Formula, Symmetry, Theory, Mean linear thermal expansion at 300 K in the full quasi-harmonic approximation by r2SCAN [10⁻⁶/K], "Share of the positive part of the expansion at 300 K that modes with a negative Grüneisen parameter cancel, by r2SCAN [%]", Lowest thermal expansion in any direction at 300 K by r2SCAN [10⁻⁶/K], Highest thermal expansion in any direction at 300 K by r2SCAN [10⁻⁶/K], experiment
tetragonal LiLuF₄, I4₁/a, r²SCAN, 12.9, 4, 10.8, 12.9, "linear thermal expansion coefficient = 10.8 10⁻⁶/K (along c, 300 K)"